Within HSE, BiNbO4 (space group I41/a) is found to have a theoretical band gap E_g of 4.03 eV. As measured, BiNbO4 (phase not stated) has a band gap of 2.6 eV.
Within r²SCAN, ordered Mg1.5Zn0.5OS (space group No. 5) (remark: doubtful) is found to have a direction-averaged hole mass m_h (harmonic mean) of 4.183 m₀.
PbHfSe3 (space group No. 2) was studied in PET-MAD-S 1.6 (machine-learned potential), where its E_form equals -1.09 eV atom⁻¹.
YTa3Al8 (space group R3m) was studied in r²SCAN, where its phonon contribution to the basal-plane electrical resistivity at 300 K equals 49.55 micro-ohm cm, its c-axis electron-phonon resistivity at 300 K equals 58.14 micro-ohm cm, its electron-phonon coupling parameter equals 0.572 and its electronic mean free path ℓ at 300 K equals 5.067 nm.
Al3PAs2 (space group I-4m2) (at 2 GPa) was studied in HSEsol, where its theoretical minimum direct band gap equals 2.420 eV.
Sn3Si5GeC3 (space group No. 8) (biaxially strained by +1.5% in the (001) plane) was studied in GGA-PBEsol, where its theoretical band gap E_g equals 0.00 eV.
Within vdW-DF-C09, CaF2-type nickel disilicide is found to have an electronic density of states near the Fermi level (within about 0.2 eV) of 0.293 states/eV per atom and a mean magnitude of the group velocity on the Fermi surface of 6.919 10⁵ m/s.
Pb2MgS3 (space group No. 164) was studied in TASK, where its m_e* equals 0.33 m₀.
Within SevenNet-0 (machine-learned potential), HfTi2GeC4 (space group No. 156) (remark: doubtful: it relaxed to a cell whose proportions differ from the given one's by over 8%) is found to have an atomic volume of 13.3 Å^3/atom.
Nb2PdSi2 (space group No. 71) (uniaxial [100] strain of +0.75%) was studied in HSE, where its softest optical mode frequency at q = 0 (negative if unstable) equals 107.1 1/cm.
ordered Mg0.4Cd0.6Se0.4Te0.6 (space group No. 44) (at 8 gigapascals) was studied in GGA-PBEsol, where its atomic volume equals 27.1 Å^3/atom.
Within r2SCAN+D3(BJ), SrCdAsI (space group No. 166) (biaxially strained by +1% in the (0001) plane) is found to have a theoretical band gap E_g of 0.99 eV.
Within HSE, Mg2BeSe3 (space group No. 9) is found to have a first-shell ⟨d⟩ at the Se site of 2.266 Å.
Within DFT-LDA, CsNaPdH2 (space group I4mm) (remark: without LO-TO splitting) is found to have a highest optical phonon frequency at Γ of 1818 1/cm.
CsGaAsH (space group No. 156) was studied in TASK, where its theoretical minimum direct band gap equals 1.915 eV.
MgZn3S2Te2 (space group R3m) was studied in GGA-PBEsol, where its E_form equals -0.71 eV atom⁻¹.
Within GGA-PBEsol, Al2AuCu9 (space group P-3m1) is found to have an electronic density of states near the Fermi level (within about 0.4 eV) of 0.306 states/eV per atom, a highest zone-center phonon frequency of the computed cell of 300.2 1/cm and a ΔE_mix vs. Pm-3m AuCu3 and Pm-3m AlCu3 of 13.51 meV/atom.
Within r²SCAN, Mg2SiGeP3Bi (space group No. 1) is found to have a mean bond length at the Ge site for 3-fold coordination of 2.362 Å.
Within HSE, ordered Sn0.3Si0.7 (space group No. 119) (uniaxial [110] strain of +3%) (remark: doubtful: the average over energy may be far from the value at the Fermi level itself, and can even change the other way) is found to have an electronic density of states near the Fermi level (within about 0.2 eV) of 0.056 states/eV per atom.
LaAgGa2Al (space group No. 119) was studied in r2SCAN+D3(BJ), where its theoretical band gap E_g equals 0.00 eV.
Within HSE06+D3(BJ), ZrTa3Si4Te4 (space group No. 107) (biaxially strained by +2.4% in the (001) plane) (remark: without LO-TO splitting) is found to have a highest optical phonon frequency at Γ of 419 1/cm.
cadmium silicon diarsenide (CdSiAs2) (space group No. 115) was studied in r²SCAN (remark: without LO-TO splitting), where its highest optical phonon frequency at Γ equals 422 1/cm.
Al3Te2Se (space group No. 12) was studied in r²SCAN (remark: doubtful: the cell and its end members may not have kept one structure), where its ΔE_mix vs. Fm-3m AlTe and Fm-3m AlSe equals 14.94 meV/atom.
BaLa2O4 (space group No. 63) was studied in HSE06+BSE, where its refractive index at 589 nm including excitonic effects equals 2.105.